First-principles data

Q: What does r2SCAN give for the (10$\bar{1}$0) surface plane of Ga$_{6}$RhSr$_{2}$ in P$\bar{3}$m1 (10.4 Å thick) (remark: doubtful: it includes the strain energy of another functional's geometry)?
A: The surface energy is 0.55 J/m².

Task: estimate the HSE06 result for the (100) surface of Zr2AlSi2 in Immm (7.7 Å film) (remark: doubtful: it includes the strain energy of another functional's geometry).
Answer: surface energy 1.88 J/m²

Task: estimate the r2SCAN result for the (101) surface plane of In$_{3}$Sc$_{2}$Sr in P4/mmm (3.5 Å thick).
Answer: surface energy 1.12 J/m²

Q: What does SevenNet-l3i5 (machine-learned potential) give for the (010) surface plane of FeSr$_{2}$BaO$_{5}$ in Immm (11.7 Å thick)?
A: The surface energy is 1.14 J/m².